Calculated properties

Formula, Symmetry, System, Method, 190 nm refractive index (RI) of the film, Optical constant k of the film at 190 nm
Al₃Ga₄I₁₆Tl, "P1, No. 1", "gap: HSE06, wavelength: 190, period: 100, width: 30, height: 150", "r2SCAN with the gap of HSE06, with independent particles", 2.03, 1.18